| compound | case | functional | remark | result |
|---|---|---|---|---|
| clean (0001) surface of β-Si3N4 | C atom (bonded to O and Co, and to N of the surface; one of 2 alike) of intact adsorbed dicobalt hexacarbonyl tert-butylacetylene, adsorbed at a surface density of 0.67 × 10¹⁴ per cm² | r2SCAN ΔSCF on r2SCAN+rVV10 geometries | its lab check passed, but had no case like this; the surface is metastable, as it has a lower form; partly dissociated, with a bond stretched by over 18%; at best metastable, as a reacted form is lower; a bond of the surface opens; less sure, as electrons probably drifted into a level that the hole pulls down | C 1s binding energy (referenced to the vacuum level of the adsorbate-free surface, calibrated to one measured line) 292.13 eV |
| hydroxylated monoclinic HfO2(-111), with 2.3 terminal OH, 2.3 bridging OH and 2.3 H2O per nm² | C atom (in C12H33HfN4; bonded to 3 H and C; one of 4 alike) of reacted Hf(NEtMe)4 (turned into C12H33HfN4 (with H from the slab, on Hf and O)), coverage 0.76 per nm² | PBEsol ΔSCF on r2SCAN+rVV10 geometries | its lab check passed, but had no case like this; other products may be lower | C 1s binding energy (referenced to the vacuum level of the adsorbate-free surface, calibrated to one measured line) 289.73 eV |
| amorphous Al2O3 with 7.2 F per nm² | C atom (bonded to O and W; one of 6 alike) of intact adsorbed W(CO)6, coverage 0.90 per nm² | HSE06 ΔSCF on r2SCAN+rVV10 geometries | its lab check passed, but had no case like this; one small patch, and a learned potential made the glass; the surface is metastable, as it has a lower form | C 1s binding energy (referenced to the vacuum level of the adsorbate-free surface, calibrated to one measured line) 294.13 eV |
| (101) facet of SiO2 in the α-cristobalite phase capped with 4.9 F per nm² | C atom (bonded to 3 H and N; C-N 1.45 Å; one of 3 alike) of intact adsorbed Hf(NEtMe)4, adsorbed at a surface density of 0.61 × 10¹⁴ per cm² | r2SCAN ΔSCF on r2SCAN+rVV10 geometries | its lab check passed, but had no case like this | C 1s binding energy (referenced to the vacuum level of the adsorbate-free surface, calibrated to one measured line) 291.18 eV |
| hydroxylated monoclinic ZrO2(001), with 7.5 bridging OH per nm² | C atom (in C12H29N3Ta; bonded to 3 H and C; one of 7 alike) of the adsorbed product of the step O-H* + Ta(NtBu)(NEt2)3 → O-Ta(NtBu)(NEt2)2* + HNEt2, coverage 0.93 per nm² | HSE06 ΔSCF on r2SCAN+rVV10 geometries | its lab check passed, but had no case like this; the product may have lower forms | C 1s binding energy (referenced to the vacuum level of the adsorbate-free surface, calibrated to one measured line) 289.43 eV |
| O-precovered Ru(0001) (0.25 ML, hcp sites, 2×2) | C atom (bonded to 3 H and C; one of 2 alike) of intact adsorbed SiH3(NEt2), adsorbed at a surface density of 0.99 × 10¹⁴ per cm² | r2SCAN ΔSCF on r2SCAN+rVV10 geometries | its lab check passed, but had no case like this; at best metastable, as a reacted form is lower; the hole is probably overscreened in this small cell | C 1s core-level binding energy relative to E_F (calibrated against one experimental peak) 284.40 eV |